Crystal  Space group  Theory  Number of electrons in occupied 6s states per Bi atom  E_F-referenced center of mass of the occupied Bi 6s partial DOS [eV]  Number of electrons in occupied 6p states per Bi atom  E_F-referenced center of mass of the occupied Bi 6p partial DOS [eV]  Number of electrons in occupied 5d states per Pt atom  E_F-referenced center of mass of the occupied Pt 5d partial DOS [eV]
BiPt2O4  I41/a  r2SCAN  1.8  -9.50  1.3  -5.07  8.2  -3.22